(001) Pd5InSe2 surface (I4/mmm, #139) by r2SCAN => ΔE_OH* (r2SCAN) 1.68 eV, ΔE_OOH* (r2SCAN) 4.96 eV, adsorption energy of OH relative to that of OOH at the r²SCAN level -3.271 eV
(110) Pd6B surface (C2/c, #15) by RPBE => work function Φ 4.4 eV